monoclinic MnRuCa2O6 (space group No. 14); PBE+U; calculated gap between filled and empty bands at the mesh's k-points, which can be wider than the band gap (0 if under 0.1 eV) 0.00 eV
tetragonal Al8Cr4Lu (space group No. 139); PBE; calculated gap between filled and empty bands at the mesh's k-points, which can be wider than the band gap (0 if under 0.1 eV) 0.00 eV